Calculated properties

- rock-salt MgO with 8 Be for Mg in 16 formula units, lowest arrangement found, stress-free, space group P1, pseudocubic axes a ≤ b ≤ c: GGA-PBEsol (remark: not checked against measurements; the rock-salt cell is probably only metastable; the rock-salt cell is far from its ideal form; includes local shifts around the defects) average polar displacement of Mg along a 0.033 angstrom, avg. Mg polar shift ∥ b 0.084 angstrom, average polar shift of Mg in the c direction 0.176 angstrom, point-charge polarization with formal ionic charges 36.1 μC/cm²
- NaCl-type MgO with 4 Ba substituted for Mg per 16 formula units, one quasi-random cell, stress-free, space group P1, pseudocubic axes a ≤ b ≤ c: GGA-PBEsol (remark: not checked against measurements; the rock-salt cell is probably only metastable; the rock-salt cell is partly reconstructed; includes local shifts around the defects) average polar displacement of Mg along a 0.015 angstrom, avg. Mg polar shift ∥ b 0.173 angstrom, average polar shift of Mg in the c direction 0.132 angstrom, point-charge polarization with formal ionic charges 25.6 μC/cm²
- rock-salt MgO with 1 Be for Mg in 16 formula units, stress-free, space group R3m, pseudocubic axes a ≤ b ≤ c: r2SCAN+rVV10 (remark: not checked against measurements; includes local shifts around the defects) average polar displacement of Mg along a 0.017 angstrom, avg. Mg polar shift ∥ b 0.017 angstrom, average polar shift of Mg in the c direction 0.017 angstrom, point-charge polarization with formal ionic charges 11.3 μC/cm²
- NaCl-type MgO with 2 Be substituted for Mg per 16 formula units, one quasi-random cell, (111) film at -1% biaxial strain, space group P1, pseudocubic axes a ≤ b ≤ c: LDA (remark: not checked against measurements; includes local shifts around the defects) average polar displacement of Mg along a 0.024 angstrom, avg. Mg polar shift ∥ b 0.024 angstrom, average polar shift of Mg in the c direction 0.008 angstrom, point-charge polarization with formal ionic charges 17.7 μC/cm²
- NaCl-type MgO with 2 Be substituted for Mg per 16 formula units, one quasi-random cell, (111) film clamped to the lattice of NbN, space group P1, pseudocubic axes a ≤ b ≤ c: GGA-PBEsol (remark: not checked against measurements; includes local shifts around the defects) average polar displacement of Mg along a 0.028 angstrom, avg. Mg polar shift ∥ b 0.033 angstrom, average polar shift of Mg in the c direction 0.029 angstrom, point-charge polarization with formal ionic charges 22.0 μC/cm²
- NaCl-type MgO with 4 Be substituted for Mg per 16 formula units, one quasi-random cell, (111) film clamped to the lattice of NbN, space group P1, pseudocubic axes a ≤ b ≤ c: r2SCAN+rVV10 (remark: not checked against measurements; the rock-salt cell is probably only metastable; the rock-salt cell is far from its ideal form; for one orientation of the dopants; includes local shifts around the defects) average polar displacement of Mg along a 0.099 angstrom, avg. Mg polar shift ∥ b 0.095 angstrom, average polar shift of Mg in the c direction 0.186 angstrom, point-charge polarization with formal ionic charges 33.9 μC/cm²
- NaCl-type MgO with 4 Be substituted for Mg per 16 formula units, one quasi-random cell, (111) film at +1% biaxial strain, space group P1, pseudocubic axes a ≤ b ≤ c: LDA (remark: not checked against measurements; for one orientation of the dopants; includes local shifts around the defects) average polar displacement of Mg along a 0.045 angstrom, avg. Mg polar shift ∥ b 0.051 angstrom, average polar shift of Mg in the c direction 0.070 angstrom, point-charge polarization with formal ionic charges 51.3 μC/cm²
- NaCl-type MgO with 6 Be substituted for Mg per 16 formula units, one quasi-random cell, stress-free, space group P1, pseudocubic axes a ≤ b ≤ c: LDA (remark: not checked against measurements; the rock-salt cell is probably only metastable; the rock-salt cell is far from its ideal form; includes local shifts around the defects) average polar displacement of Mg along a 0.070 angstrom, avg. Mg polar shift ∥ b 0.036 angstrom, average polar shift of Mg in the c direction 0.080 angstrom, point-charge polarization with formal ionic charges 38.4 μC/cm²
- a (110) superlattice of rock-salt MgO and BeO, 2 and 2 cation planes in turn, stress-free, space group P1, pseudocubic axes a ≤ b: GGA-PBEsol (remark: not checked against measurements; the rock-salt cell is probably only metastable) average polar displacement of Mg along a 0.004 angstrom, avg. Mg polar shift ∥ b 0.003 angstrom, average polar shift of Mg in the c direction 0.120 angstrom, point-charge polarization with formal ionic charges 89.5 μC/cm²
- NaCl-type MgO with 8 Ca substituted for Mg per 16 formula units, one quasi-random cell, stress-free, space group P1, pseudocubic axes a ≤ b ≤ c: GGA-PBEsol (remark: not checked against measurements; includes local shifts around the defects) average polar displacement of Mg along a 0.007 angstrom, avg. Mg polar shift ∥ b 0.001 angstrom, average polar shift of Mg in the c direction 0.002 angstrom, point-charge polarization with formal ionic charges 0.5 μC/cm²
- MgO/BeO superlattice (rock salt, (001) orientation), 2 and 1 cation planes in turn, stress-free, space group Cc, pseudocubic axes a ≤ b: GGA-PBEsol (remark: not checked against measurements; the rock-salt cell is probably only metastable; functionals give different forms of the rock-salt cell; functionals give different space groups) average polar displacement of Mg along a 0.000 angstrom, avg. Mg polar shift ∥ b 0.096 angstrom, average polar shift of Mg in the c direction 0.131 angstrom, point-charge polarization with formal ionic charges 53.1 μC/cm²
- NaCl-type MgO with 2 Be substituted for Mg per 16 formula units, one quasi-random cell, (111) film clamped to the lattice of TiN, space group P1, pseudocubic axes a ≤ b ≤ c: LDA (remark: not checked against measurements; includes local shifts around the defects) average polar displacement of Mg along a 0.026 angstrom, avg. Mg polar shift ∥ b 0.026 angstrom, average polar shift of Mg in the c direction 0.011 angstrom, point-charge polarization with formal ionic charges 19.5 μC/cm²